Simulation summary

formula  case  theory  remark  result
N vacancy near the Si$_3$N$_4$/polar-Al$_{0.25}$Ga$_{0.75}$N interfaces  1.5 Å into the amorphous Si3N4 from interface 1, the metal face, (0001), of Al0.25Ga0.75N against Si3N4, at a site bonded to 1 Ga + 2 Si  hybrid DFT (HSE06)  one site in one model; a metastable level; the defect moves or rebonds away from this site; not converged with the cell's size; this method missed its lab check; includes rebonding  optical (vertical) defect level for charge 0 → -1, referenced to the valence band edge of Al$_{0.25}$Ga$_{0.75}$N 3.88 eV; relaxation energy after the vertical transition from charge 0 to -1 1.68 eV; optical (vertical) defect level for charge -1 → 0, referenced to the valence band edge of Al$_{0.25}$Ga$_{0.75}$N 0.96 eV; relaxation energy after the vertical transition from charge -1 to 0 1.24 eV; configuration coordinate displacement ΔQ for the 0/-1 transition 5.2 amu^½ Å
O vacancy near the SiO$_2$/polar-Al$_{0.25}$Ga$_{0.75}$N interfaces  1.4 Å into the amorphous SiO2 from interface 1, the metal face, (0001), of Al0.25Ga0.75N against SiO2, at a site bonded to 1 Ga + 2 Si  hybrid DFT (HSE06)  one site in one model; a metastable level; includes a wider rearrangement of the stack; the carrier is trapped on other atoms nearby; not converged with the cell's size; this method missed its lab check  optical (vertical) defect level for charge +1 → +2, referenced to the valence band edge of Al$_{0.25}$Ga$_{0.75}$N 1.52 eV; relaxation energy after the vertical transition from charge +1 to +2 1.32 eV; configuration coordinate displacement ΔQ for the +2/+1 transition 4.3 amu^½ Å